[r2SCAN on r2SCAN+rVV10 geometries] 2H-MoSe2 (P63/mmc) with a substitutional Sn_Mo density of 6.7×10²⁰ cm⁻³ (4.17% of the Mo sublattice), layered bulk, periodic dopants (q = 0), undoped r2SCAN+rVV10 cell, w/o SOC (remark: not checked against measurements; one dopant per cell can't show mixed charge states): free carriers per dopant in the host bands = 0.00
[LAK on r2SCAN+rVV10 geometries] 2H-WS2 (P63/mmc) with a substitutional Ge_S density of 7.7×10²⁰ cm⁻³ (2.08% of the S sublattice), layered bulk, q = 0 dopants in a periodic supercell, cell fixed at the host r2SCAN+rVV10 lattice, dopant site 3m, spin-orbit coupling not included (remark: not checked against measurements; another form is close in energy, and other methods may prefer it; one dopant per cell can't show mixed charge states): free carriers per dopant in the host bands = 0.00
[r²SCAN] cubic SrTiO3 (Pm-3m) with Ge/(Ge+Ti) = 12.5% (2.1×10²¹ cm⁻³), periodically doped with neutral impurities, r2SCAN cell parameters from before doping, excluding SOC (remark: not checked against measurements): free carriers per dopant in the host bands = 0.00
[TASK on r2SCAN geometries] InGaZnO4 (R3m) containing 3.1×10²¹ cm⁻³ of Sn_Zn defects (25% of Zn sites), crystal with separate Ga and Zn layers, neutral dopants in a periodic supercell, undoped r2SCAN lattice parameters, Cs site symmetry, without SOC (remark: not checked against measurements; the host is distorted throughout the cell; another form is close in energy, and other methods may prefer it; one dopant per cell can't show mixed charge states): free carriers per dopant in the host bands = 0.00
[HSE06 on r2SCAN geometries] AlN (P63mc) at a doping level of 1.3×10²¹ cm⁻³ (2.78% substitution of Al by Tl), periodically doped with neutral impurities, r2SCAN cell parameters from before doping, excluding SOC (remark: not checked against measurements): free carriers per dopant in the host bands = 0.00, theoretical energy gap of the pure host crystal = 5.582 eV, theoretical occupied–unoccupied gap of the doped cell on the sampled k-grid = 4.904 eV